Calculated properties

Calculations on InB3N4 (space group C2/m) with rev-vdW-DF2 yield an electronic density of states near the Fermi level (within about 0.4 eV) of 0.144 states/eV per atom.